DFT results

With PBEsol, we obtain for ordered K₀.₅Na₀.₅BO₂ (R32) an electronic dielectric constant of 2.46, a frequency of the lowest-lying optic mode at the zone centre of -73 cm⁻¹ and a maximum phonon frequency ω_max at Γ (with NAC) of 1539 cm⁻¹.
Calculations on HfCdBi₂O₆ (R3) with HSE06 with spin-orbit coupling yield a CBM spin splitting (HSE06) of 261 meV.
Calculations on AuBaSi (P6̄m2) with r2SCAN yield a phonon-limited resistivity along the most conductive direction at 300 K of 27.07 μΩ-cm, a maximum-to-minimum directional resistivity ratio of 13.79, a r2SCAN electron-phonon resistivity at 77 K in the Ziman approximation of 7.05 μΩ-cm, a phonon-limited temperature coefficient of resistivity α (r2SCAN, 300 K) of 0.356 % per K, a Drude mean free time of electrons at 300 K from the r2SCAN functional of 6.3 fs and a plasma energy ħω_p (r2SCAN) of 4.46 eV.
Calculations on gamma-MgH2 (Pbcn) with r2SCAN yield a shear modulus of 36 GPa and a tensile modulus of 88 GPa.
With r2SCAN, we obtain for InRh₄Tb₃ (P4/mmm) a mean atomic volume of 19.0 Å3/atom.
With HSE06, we obtain for NbCsSe₂S (Cmc2₁) a theoretical E_g (direct) of 0.69 eV.
With r2SCAN, we obtain for Ge₂P₂Se₆ (R3̄) a clamped-ion permittivity ε_∞ computed with the r2SCAN functional of 10.09.
Calculations on TlSnVO4 (R3m) with r2SCAN+rVV10 yield a theoretical band-gap energy of 2.78 eV.
Calculations on tetragonal AuCsI₃ perovskite (I4/mmm) with an independent-particle absorption spectrum (r2SCAN+rVV10, shifted to HSE06's gap) (remark: on HSE06's gap) yield a Δn at 589 nm of 1.470 and an index of refraction n for 589 nm light of 1.40.
With PBEsol, Reuss's bound at 300 K, we obtain for ThSbTe (P4/nmm) a PBEsol-calculated K_Reuss at 300 K of 75.2 GPa.
Calculations on TiO(OH)2 (Imm2) with r2SCAN+rVV10 yield a density ρ of 3.10 g/cm³, a signed distance to the hull of all other phases (positive above) of 103 meV/atom and an energy of cohesion of 5.13 eV per atom.
Calculations on ordered Na₀.₅Li₀.₅CuO₂ (P1̄) with r2SCAN yield a static relative permittivity of 13.0.
With r2SCAN+rVV10, we obtain for KTi3Bi5 (P6/mmm) a density ρ of 7.75 g/cm³, a signed distance to the hull of all other phases (positive above) of -10 meV/atom, an energy of cohesion of 3.48 eV per atom and a density of states at the Fermi level of 0.54 per eV per atom.
Calculations on AlLiCs₂F₆ (P3̄m1) with r2SCAN, of the electrons alone, at long wavelengths yield a double refraction of 0.014 and an index of refraction of 1.466.
Calculations on kawazulite (Bi₂Te₂Se) with HSE06 yield a theoretical E_g (direct) of 0.71 eV. When it is measured, the band gap is 0.3 eV (n-type).
Calculations on cesium oxide (R3̄m) with r2SCAN yield an electron effective mass m* of 0.46 m0.